* BF2* dissociation to BF* + F* at the (100) surface of iridium: optB88-vdW//rev-vdW-DF2 (remark: the same calculation in rev-vdW-DF2 missed its lab check) activation barrier from the adsorbed reactant 0.83 eV
* surface reaction cyclo[CH(SiI2)CHCHCHCH]* → (Cp)* + SiI2* over Ni/Si-terminated NiSi(010), axis setting b < a < c: r²SCAN+rVV10//rev-vdW-DF2 (remark: the same calculation in rev-vdW-DF2 missed its lab check; a bond is so stretched that an adsorbate may be little more than its pieces; the barrier may be far too high, as the path may not begin at the reactant's lowest pose) activation barrier from the adsorbed reactant 1.14 eV
* reaction CoCp(CO)2* → CoCp(CO)* + CO* on Co/Si-terminated CoSi(100) precovered with 6.4 Cl per nm², periodic surface cell of 1.56 square nanometres: r²SCAN+rVV10//rev-vdW-DF2 (remark: the same calculation in rev-vdW-DF2 missed its lab check on clean surfaces' barriers; the surface itself rearranges; the energy of spin polarization is rev-vdW-DF2's; the layer rearranges into a higher form than its reference, and a lower one may exist; the barrier may be too high, as the path starts above the reactants' lowest state; the slab's lower magnetic state isn't used) activation barrier from the adsorbed reactant 0.93 eV
* MoO(OH)Cl2_ads → MoO2Cl2_ads + H_ads on silicon-terminated Mo5Si3(110): RPBE//rev-vdW-DF2 (remark: a bond is so stretched that an adsorbate may be little more than its pieces) activation barrier from the adsorbed reactant 1.44 eV
* AlH(CH3)2Cl* → AlH(CH3)Cl* + CH3* on the Al/Cu-terminated θ-CuAl2(101) surface: rev-vdW-DF2 (remark: this method missed its lab check; a bond is so stretched that an adsorbate may be little more than its pieces; the barrier may be far too high, as the path may not begin at the reactant's lowest pose) activation barrier from the adsorbed reactant 0.80 eV
* C2H6* → C2H5* + H* on the Mo/Si-terminated (110) surface of tetragonal MoSi2: r²SCAN+rVV10//rev-vdW-DF2 (remark: the same calculation in rev-vdW-DF2 missed its lab check) activation barrier from the adsorbed reactant 1.02 eV, energy of the transition state relative to the gas-phase reactant 0.61 eV
* bond scission in HfBr3* yielding HfBr2* + Br* on Si-terminated HfSi(210) (axes chosen so that b < c < a): rev-vdW-DF2 (remark: this method missed its lab check; the saddle has no imaginary mode on a rigid slab) activation barrier from the adsorbed reactant 0.60 eV
* reaction AlCpI2* → AlCpI* + I* on Al/Cu-terminated η2-CuAl(001) (axes b < c < a): rev-vdW-DF2 (remark: this method missed its lab check; an adsorbate's ring lies on the surface, and has nearly left its metal; the barrier may be too low, as DFT didn't follow the whole path) activation barrier from the adsorbed reactant 0.39 eV
* the reaction AlH(acac)* → AlH* + acac* on Pt(111), acac: acetylacetonate: RPBE//rev-vdW-DF2 (remark: a pose with a barely broken bond is lower; DFT didn't follow the whole path) activation barrier from the adsorbed reactant 1.29 eV
* Hf(NH2)Br4* → Hf(NH2)Br3* + Br* on Hf/N-terminated HfN(100): r²SCAN+rVV10//rev-vdW-DF2 (remark: the same calculation in rev-vdW-DF2 missed its lab check) activation barrier from the adsorbed reactant 0.50 eV
* CH3CH(ads) → CH3C(ads) + H(ads) on Al-terminated D023-ZrAl3(110): r²SCAN+rVV10//rev-vdW-DF2 (remark: the same calculation in rev-vdW-DF2 missed its lab check) activation barrier from the adsorbed reactant 1.23 eV
* dissociation of adsorbed SiClOC(CH3)(CHC(CH3)(O)) into adsorbed SiOC(CH3)(CHC(CH3)(O)) and an adsorbed Cl atom on the Co/Si-terminated (110) surface of CoSi2: rev-vdW-DF2 (remark: this method missed its lab check) activation barrier from the adsorbed reactant 0.75 eV
* elementary step HCOOH* → HCOO* + H* on Ru(0001) precovered with 1.9 cyclopentadienyl groups per nm², periodic surface cell of 1.59 square nanometres: r²SCAN+rVV10//rev-vdW-DF2 (remark: the same calculation in rev-vdW-DF2 missed its lab check on clean surfaces' barriers) activation barrier from the adsorbed reactant 0.12 eV, reverse activation barrier from the separately adsorbed products 1.70 eV
* the reaction CH3O* → CH3* + O* on Si/Ti-terminated C54-TiSi2(131) (axes a < b < c): RPBE//rev-vdW-DF2 activation barrier from the adsorbed reactant 1.79 eV
* the reaction CH3CCCCH2* → CH3CC* + CH2C* on Al/Rh-terminated RhAl(110) precovered with 15.8 Al per nm², 1.01 nm² cell: r²SCAN+rVV10//rev-vdW-DF2 (remark: the same calculation in rev-vdW-DF2 missed its lab check on clean surfaces' barriers; the surface itself rearranges; only an estimate, as no saddle converged) activation barrier from the adsorbed reactant 0.89 eV, reverse activation barrier from the separately adsorbed products 1.06 eV
* reaction Rh(Me-amd)(CO)2* → Rh(CH3NC(CH3)NCH2)(CO)2* + H* on Rh(111), Me-amd: N,N'-dimethylacetamidinate: r²SCAN+rVV10//rev-vdW-DF2 (remark: the same calculation in rev-vdW-DF2 missed its lab check; a ligand is bound by another atom than usual; the slab's lower magnetic state isn't used) activation barrier from the adsorbed reactant 0.82 eV
* the reaction Mo(C6H6)2* → Mo(C6H6)* + C6H6* on Mo(110) precovered with 4.6 O per nm², 1.75 nm² cell: rev-vdW-DF2 (remark: this method missed its lab check on clean surfaces' barriers; the path may rise further; only an estimate, as no saddle converged) activation barrier from the adsorbed reactant 0.78 eV
* Si2Cl6* → SiCl2SiCl3* + Cl* on the Si-terminated Mo3Si(110) surface with 3.0 PF3/nm² preadsorbed, periodic surface cell of 1.35 square nanometres: r²SCAN+rVV10//rev-vdW-DF2 (remark: the same calculation in rev-vdW-DF2 missed its lab check on clean surfaces' barriers; the layer rearranges into a higher form than its reference, and a lower one may exist) activation barrier from the adsorbed reactant 0.45 eV
* the reaction Sc(Me-amd)Cp2* → Sc(CH3NC(CH3)NCH2)Cp2* + H* on Al/Sc-terminated Al3Sc(111) precovered with 6.9 H per nm², 2.03 nm² cell, Me-amd: N,N'-dimethylacetamidinate: r²SCAN+rVV10//rev-vdW-DF2 (remark: the same calculation in rev-vdW-DF2 missed its lab check on clean surfaces' barriers; the search may have missed a lower arrangement of the layer) activation barrier from the adsorbed reactant 1.48 eV, energy of the transition state relative to the gas-phase reactant 0.54 eV, energy of the transition state less that on the clean surface, both relative to the gas 0.50 eV
* CH2CCH2O* dissociation to CH2CCH2* + O* at the (0001) surface of cobalt: RPBE//rev-vdW-DF2 activation barrier from the adsorbed reactant 0.50 eV
* the reaction Al(acac)Cl* → AlCl* + acac* on Al-terminated NiAl(100), acac: acetylacetonate: rev-vdW-DF2 (remark: this method missed its lab check; the saddle has no imaginary mode on a rigid slab) activation barrier from the adsorbed reactant 0.94 eV
* the reaction CH3O* → HCHO* + H* on N-terminated ε-TaN(10-11): optB88-vdW//rev-vdW-DF2 (remark: the same calculation in rev-vdW-DF2 missed its lab check) activation barrier from the adsorbed reactant 1.23 eV
* reaction N2* → 2 N* on Si-terminated NbSi2(10-12) precovered with 5.9 N per nm², periodic surface cell of 1.53 square nanometres: optB88-vdW//rev-vdW-DF2 (remark: the same calculation in rev-vdW-DF2 missed its lab check on clean surfaces' barriers; the surface itself rearranges; the layer rearranges into a lower form than its reference; counts from the reactant's rearranged layer) activation barrier from the adsorbed reactant 0.71 eV, reverse activation barrier from the separately adsorbed products 2.03 eV
* reaction SiHCl3* → SiCl3* + H* on Si-terminated IrSi(011) (axes b < a < c) precovered with 19.1 Ir per nm², periodic surface cell of 1.57 square nanometres: optB88-vdW//rev-vdW-DF2 (remark: the same calculation in rev-vdW-DF2 missed its lab check on clean surfaces' barriers; the surface itself rearranges; it may split as it lands; further bonds break past the saddle) activation barrier from the adsorbed reactant 0.31 eV